First-principles data

cubic LiNbRhGa in F-43m, #216 by DFT-r2SCAN → hole mass (harmonic mean over directions) 0.270 m_e
orthorhombic NaO in Immm, #71 by DFT (LDA) → hole mass (harmonic mean over directions) 2.583 m_e
monoclinic AgSbO2 in C2/c, #15 by DFT-PBEsol → hole mass (harmonic mean over directions) 1.123 m_e
tetragonal LiSr2PO in P4/mmm, #123 by DFT-r2SCAN → hole mass (harmonic mean over directions) 0.222 m_e
Ca2LiO2Br in R-3m by r²SCAN+D4 → hole mass (harmonic mean over directions) 1.053 m_e
triclinic GaAsSSe3 in P1, #1 by DFT-PBEsol (remark: doubtful) → hole mass (harmonic mean over directions) 0.336 m_e
orthorhombic InGaS2Se in Cmc21, #36 by MVS → hole mass (harmonic mean over directions) 0.910 m_e
cubic YCrF6 in Fm-3m, #225 by r²SCAN+rVV10 (remark: doubtful) → hole mass (harmonic mean over directions) 7.422 m_e
orthorhombic CsRbPdCl4 in Pmmm, #47 by DFT-r2SCAN (remark: doubtful) → hole mass (harmonic mean over directions) 4.787 m_e
tetragonal K2MnCl4Br2 in I4/mmm, #139 by DFT (LDA) (remark: doubtful) → hole mass (harmonic mean over directions) 1.001 m_e
tetragonal ordered Ge0.5Si0.5S2 in I-4, #82 by DFT-r2SCAN → hole mass (harmonic mean over directions) 1.214 m_e
rhombohedral Cs2AuI in R-3m, #166 by DFT-PBEsol (remark: doubtful) → hole mass (harmonic mean over directions) 1.195 m_e
monoclinic CaCdSn3O8 in Cm, #8 by r²SCAN+rVV10 (remark: doubtful) → hole mass (harmonic mean over directions) 2.381 m_e
LiGeP in P3m1 by WC → hole mass (harmonic mean over directions) 0.501 m_e
monoclinic CaGeSe2 in Pm, #6 by DFT-PBEsol (remark: doubtful) → hole mass (harmonic mean over directions) 0.136 m_e
rhombohedral Rb2KAu3Bi2 in R-3m, #166 by vdW-DF-cx → hole mass (harmonic mean over directions) 0.415 m_e